Calculated properties

[MACE-MPA-0+D3(BJ) (machine-learned potential)] Li2PtH4 in I4/mmm: atomic volume = 9.2 Å3/atom